Simulation summary

Crystal & Case & Functional & Remark & Result \\
\hline
hydroxyl-terminated monoclinic HfO$_{2}$($\bar{1}$11) with 2.3 terminal and 2.3 bridged OH per nm² & band of the Hf-O stretch of O bonded to Hf and Mo (mixed with the skeletal bend at Mo bonded to five O; the lower in wavenumber of 2 such; 3 modes per cell) at the reacting site after the step O-MoO2Cl* + H2O → O-MoO2(OH)* + HCl (earlier: MoO2Cl2 binds at O-H and loses Cl as HCl), 1.3 nm² per periodic cell & r2SCAN+rVV10 & such values missed their lab check in r2SCAN+rVV10; the product may have lower forms; less sure, as it couples to atoms that were held & ω$_{harm}$ (intensity-weighted mean) 374 1/cm; harmonic frequency of the deuterated isotopologue (D replacing H) 355 1/cm \\
gaseous OCH3 & name: methoxy radical & binary-encounter-Bethe (BEB) theory on G0W0 levels//ωB97X-D3(BJ) & not checked against measurements & electron-impact ionization rate constant (Maxwellian EEDF, T$_{e}$ = 2 eV) 4.7e-17 m³/s; electron-impact ionization rate constant (Maxwellian EEDF, T$_{e}$ = 3 eV) 5e-16 m³/s; electron-impact ionization rate constant (Maxwellian EEDF, T$_{e}$ = 5 eV) 4.1e-15 m³/s; electron-impact ionization rate constant (Maxwellian EEDF, T$_{e}$ = 10 eV) 2.6e-14 m³/s \\
amorphous In-Ga-Zn-O (In:Ga:Zn = 1:4:1) & Ga atom (bonded to 4 O; 3.65 Å from the defect) at an O vacancy holding two H (charge +2; as one H on metal and a hydroxyl; the missing O was bonded to 1 In, 1 Ga and 1 Zn; nearest metals Ga at 2.1 Å, Zn at 2.2 Å, In at 2.7 Å, Ga at 2.8 Å and Zn at 3.1 Å) & r2SCAN meta-GGA & such values missed their lab check; a learned potential made the glass & C_Q(⁷¹Ga) -11.1 MHz; η$_{Q}$ 0.78 \\
amorphous In-Ga-Zn-O (In:Ga:Zn = 3:1:1) & O atom (bonded to 2 In and 1 Ga; 3.75 Å from the defect) at an O vacancy (charge 0; the missing O was bonded to 2 In and 2 Zn; nearest metals Zn at 1.6 Å, Zn at 1.8 Å, In at 1.8 Å, In at 2.5 Å and Zn at 3.7 Å) & HSE06 on r2SCAN geometries & such values missed their lab check; a learned potential made the glass & ¹⁷O quadrupole coupling constant (C_Q) 5.01 MHz \\